DFT results

- low-density non-crystalline InGaZnO4 (mass density 5.24 g/cm³), O atom (bonded to 1 In, 1 Ga and 1 Zn; 2.15 Å from the defect) at interstitial H (charge -1; as a hydroxyl; nearest metals In at 2.5 Å, In at 2.7 Å, Zn at 2.8 Å, In at 2.8 Å and In at 3.1 Å): HSE06 on r2SCAN geometries (remark: such values missed their lab check; a learned potential made the glass; metals trap two of the electrons, and in HSE06 such forms are almost never as stable as charge +1; includes a lasting rearrangement of the glass) quadrupole coupling C_Q of ¹⁷O 5.19 MHz